Computed values

UNI [P4/nmm, tetragonal] by HISS → largest single-site spin moment (m_max) 1.637 μB
scheelite-type PrAsO4 by OFR2 → largest single-site spin moment (m_max) 1.777 μB
Li10C19PO20 [Cm] by rMS-RPBEl → largest single-site spin moment (m_max) 0.199 μB
BaVS3 (110) [C222_1, orthorhombic], 17.2 Å film by hybrid DFT (HSE06) → largest single-site spin moment (m_max) 1.028 μB